Simulation summary

formula	system	method	remark	core-level In 3d5/2 binding energy (from the vacuum level of the adsorbate-free surface, calibrated to one measured line) [eV]
clean bixbyite In2O3(111) surface	surface In atom (bonded to 5 O, and to Cl of the adsorbate; 0.8 Å below the adsorbate-free surface's top heavy atom; one of 2 alike) beside reacted SiCl4 (split into Cl3Si (on O) and Cl (on In)), θ = 0.56 nm⁻²	r2SCAN ΔSCF on r2SCAN+rVV10 geometries	its lab check passed, but had no case like this; its calibration, in a metal, may not carry over; other products may be lower	449.34